Calculated properties

Tl2SBr6 (Fm-3m) was studied in r2SCAN+rVV10 with independent particles and r2SCAN+rVV10's gap, where absorption reaches 1 per μm (remark: by direct transitions alone, 0.36 eV above the indirect gap), where its threshold energy hν for an absorption coefficient of 1 per micron equals 1.74 eV.